r²SCAN run on rhombohedral Co2Ni2Cu3 (R-3m, #166), (10-11) slab, t_film = 8.5 Å finished: density of states within about 0.2 eV of the Fermi level = 0.734 states/eV per atom, spin polarisation near the Fermi level = -59.57 %, largest spin moment on one atom = 2.081 μB
MACE-MPA-0+D3(BJ) (machine-learned potential) run on InGa7Sb8 (Pmm2), neutral Ga-on-Sb antisite (site 2 of 6), 32-atom cell, from the pure elements finished: formation energy = 0.73 eV